Computed values

monoclinic Ni7Sn3 (C2/m, no. 12) by r2SCAN => reflectance at a wavelength of 450 nm 42 %, reflectance at a wavelength of 550 nm 55 %, reflectance at a wavelength of 633 nm 60 %, reflectance at a wavelength of 650 nm 61 %
tetragonal Cr2Pd9In (P4/mmm, no. 123) by r2SCAN => magnetization M 0.00 Bohr magnetons per atom
orthorhombic Y5CoTe2 (Pnma, no. 62) by r²SCAN+rVV10 => Fermi-level density of states g(EF) in the presence of SOC 0.62 per eV per atom
monoclinic Na2RaFeV2O8 (C2/m, no. 12) by r²SCAN+U => ΔEf -2.45 eV/atom
tetragonal Ba2CuIrO6 (I4/m, no. 87) by r2SCAN => bulk elastic modulus 123 GPa
tetragonal Mg4Ir3Zn (I4/mmm, no. 139) by r2SCAN => average volume per atom 15.1 Å³ per atom
orthorhombic Ag2SbTe2Se (Cmc21, no. 36) by HSE06 => calculated band gap 0.00 eV
monoclinic C4H8CdCl2N8 (P21/c, no. 14) by r²SCAN+rVV10 => C44 15.6 GPa, C55 14.1 GPa, C66 6.7 GPa, C15 -6.0 GPa, C25 -3.3 GPa, C35 -18.6 GPa
trigonal SnGe2Te3 (P-3m1, no. 164) by r²SCAN+rVV10 => average volume per atom 27.9 Å³ per atom
orthorhombic cesium tetrafluoroborate (Pnma, no. 62) by r2SCAN => B–F nearest-neighbor distance 1.40 Å, Cs–F nearest-neighbor distance 3.07 Å
orthorhombic La8Ga2Al (Immm, no. 71) by r2SCAN => calculated density 6.28 g/cc
monoclinic Ag7Au2Al2 (C2/m, no. 12) by r2SCAN => Ag 4d projected DOS at the Fermi level (states/eV per Ag atom) 0.040, Au 5d projected DOS at the Fermi level (states/eV per Au atom) 0.088, Al 3p projected DOS at the Fermi level (states/eV per Al atom) 0.43
orthorhombic KCeThTe6 (Amm2, no. 38) by r²SCAN+rVV10 => potassium 3p occupation number per atom 6.0, centroid of the occupied K 3p PDOS (EF = 0) -14.21 eV, cerium 5d occupation number per atom 2.2, cerium 4f occupation number per atom 1.1, centroid of the occupied Ce 4f PDOS (EF = 0) -0.56 eV, thorium 6d occupation number per atom 2.5
rhombohedral Na3TaSeS3 (R3m, no. 160) by HSE06 => calculated smallest direct band-gap energy Eg,dir 4.16 eV, calculated band gap in the presence of spin-orbit coupling 3.98 eV, calculated lowest direct energy gap with spin–orbit effects 4.11 eV
monoclinic CaAgHgBr5 (C2/c, no. 15) by r²SCAN+rVV10 => calculated lowest direct energy gap with spin–orbit effects 2.13 eV
monoclinic BaAlTaO5 (C2/c, no. 15) by HSE06 => calculated band gap 5.26 eV
tetragonal TaNbNiPt (P4mm, no. 99) by r2SCAN => elastic shear modulus 79.4 GPa, Young's modulus (Y) 213 GPa, Poisson's ratio ν 0.34, calculated density 14.1 g/cc, bulk modulus 226 GPa, universal elastic anisotropy index 1.0
rhombohedral Zr3TaN4 (R-3m, no. 166) by r2SCAN => elastic shear modulus 161 GPa, Young's modulus (Y) 406 GPa, Poisson's ratio ν 0.26, calculated density 9.10 g/cc, bulk modulus 283 GPa, universal elastic anisotropy index 0.58
orthorhombic SrZnMnSe3 (Cmcm, no. 63) by r2SCAN => EFG tensor eigenvalue Vzz for Sr -2.14 ×10²¹ V/m², η of the EFG at Sr 0.02, magnitude of CQ(Sr) 15.8 MHz, highest ν_NQR(Sr) 2.64 MHz, EFG tensor eigenvalue Vzz for Zn 2.30 ×10²¹ V/m², η of the EFG at Zn 0.98
rhombohedral K3Na3PuI8 (R-3m, no. 166) by r²SCAN+U => average volume per atom 41.4 Å³ per atom
cubic CrPt6Cu (Fm-3m, no. 225) by r2SCAN => C11 329 GPa, C12 196 GPa, C44 110 GPa
LaPd2Ag3 (P6/mmm) by r2SCAN => La 5d projected DOS at the Fermi level (states/eV per La atom) 0.64, La 4f projected DOS at the Fermi level (states/eV per La atom) 0.048, Pd 4d projected DOS at the Fermi level (states/eV per Pd atom) 0.095, Ag 4d projected DOS at the Fermi level (states/eV per Ag atom) 0.042
cubic CoRhAl2 (Fm-3m, no. 225) by r2SCAN => Co–Al nearest-neighbor distance 2.53 Å, Rh–Al nearest-neighbor distance 2.53 Å
rhombohedral CuMn3Cr8S16 (R3m, no. 160) by HSE06 => calculated band gap in one spin channel 2.64 eV